Computed values

r2SCAN run on Sc2MgO (R-3m) finished: enthalpy of formation = -1.58 eV per atom
PBE0 run on trigonal MgCa2O3 (P-3m1) finished: enthalpy of formation = -2.87 eV per atom
HSE06 run on monoclinic Nb4Bi5KO18 (Cm) finished: enthalpy of formation = -2.04 eV per atom
r2SCAN run on cubic Ga5CuO8 (F-43m) finished: enthalpy of formation = -1.84 eV per atom
r2SCAN run on orthorhombic NiSr2LiN2 (Pmmm) finished: enthalpy of formation = -0.64 eV per atom
r2SCAN run on ScWSi (Pnma) finished: enthalpy of formation = -0.57 eV per atom
r2SCAN+rVV10 run on tetragonal BiIn2As (I-42d) finished: enthalpy of formation = -0.18 eV per atom
r2SCAN+rVV10 run on rhombohedral MgRb4F6 (R-3c) finished: enthalpy of formation = -3.21 eV per atom
r2SCAN+rVV10 run on ZrTi6Sn4 (R-3m) finished: enthalpy of formation = -0.48 eV per atom
r2SCAN run on orthorhombic Ti3Y2O9 (Pna21), spin-unpolarized finished: enthalpy of formation = -3.53 eV per atom
r2SCAN run on tetragonal Ni20La15P20O10Cl (I4), spin-unpolarized finished: enthalpy of formation = -1.67 eV per atom
HSE06 run on trigonal Ba3Fe3Ge2NbO14 (P321) finished: enthalpy of formation = -2.34 eV per atom
HSE06 run on PrMn2O5 (Pbam) finished: enthalpy of formation = -2.41 eV per atom
r2SCAN+U run on triclinic Ti20BiBa7O36 (P1) finished: enthalpy of formation = -2.99 eV per atom
HSE06 run on triclinic Bi2Na4O5 (P-1) finished: enthalpy of formation = -1.36 eV per atom
r2SCAN+rVV10 run on rhombohedral AgSb15Si16Te48 (R3) finished: enthalpy of formation = -0.13 eV per atom
r2SCAN+rVV10 run on hexagonal Bi3Sn3La10 (P-62m) finished: enthalpy of formation = -0.93 eV per atom
r2SCAN+rVV10 run on monoclinic In2ZnAg2S5 (Cm) finished: enthalpy of formation = -0.62 eV per atom
r2SCAN run on orthorhombic Ni3Ca2 (Cmce) finished: enthalpy of formation = -0.11 eV per atom
r2SCAN run on monoclinic Ag16Hg8Ge7TcO32 (P2) finished: enthalpy of formation = -0.78 eV per atom
r2SCAN+U run on CaMnZr2O6 (R3) finished: enthalpy of formation = -3.36 eV per atom
r2SCAN+D4 run on Y2PI2 (R-3m) finished: enthalpy of formation = -1.77 eV per atom
r2SCAN run on La4PtTe3 (Cmmm) finished: enthalpy of formation = -1.68 eV per atom
r2SCAN run on monoclinic Sc3SiS2 (C2/m) finished: enthalpy of formation = -1.70 eV per atom